First-principles data

ωB97X-D3(BJ) gives the abstraction HfI4(g) + GeH3(g) → HfI3(g) + GeH3I(g) a Hirshfeld charge on the Hf in the first product of 0.37 e, a Ge-I distance (new bond in the second product) of 2.49 Å, a Ge-I Mayer bond order (new bond in the second product) of 1.04 and a Hirshfeld charge on the Ge in the second product of 0.27 e.